Calculations on ordered Hf0.5Zr0.5 (#187) (+2% isotropic strain within the (0001) plane) with DFT (r2SCAN) yield a mean atomic volume of 23.5 Å^3/atom.
Calculations on PtCoNi6 (#123) with DFT (PBEsol) yield a mean atomic volume of 11.0 Å^3/atom.
With PET-OMat-S (machine-learned potential), we obtain for YFe3 (#166) a mean atomic volume of 15.1 Å^3/atom.
With DFT (PBEsol), we obtain for ordered Si0.25Ge0.75O2 (#5) (ε_[100] = +3%, uniaxial) a mean atomic volume of 15.0 Å^3/atom.